Calculated properties

InCsO2 (No. 122) by r²SCAN (remark: without LO-TO splitting) → maximum zone-center phonon frequency (no LO-TO splitting) 685 cm-1
AlRhO3 (C2/m) by r²SCAN (remark: without LO-TO splitting) → maximum zone-center phonon frequency (no LO-TO splitting) 798 cm-1